DFT results

Within rev-vdW-DF2, NaLiSnS2 in Cmc21 is found to have a magnetic moment of 0.00 μB per atom. Within r2SCAN meta-GGA, yttrium nickel aluminum silicide (YNiAl4Si2) in R-3m is found to have a magnetic moment of 0.00 μB per atom. Within r2SCAN meta-GGA, chromous fluoride in P42/mnm is found to have a magnetic moment of 1.33 μB per atom. Li4PdGeTe in R3m was studied in r2SCAN meta-GGA (remark: the magnetic order is undecided), where its magnetic moment equals 0.07 μB per atom.